Calculated properties

At the r2SCAN level, a Ge vacancy with added 4 H near the interface of pseudomorphic Si0.5Ge0.5 on Si(001) (distance from interface 1 into the Si<sub>0.5</sub>Ge<sub>0.5</sub>: 3.5 Å) (remark: one site in one model; a nearby site is lower; a lower state of another sort isn't counted; not checked against measurements) shows a passivation energy gain relative to 4 free H atoms (positive = bound), for charge 0 both with and without the added atoms of 11.07 eV and a binding energy relative to 4 atomic H (positive if bound), E<sub>F</sub> = 0 at the Si<sub>0.5</sub>Ge<sub>0.5</sub> VBM of 11.07 eV.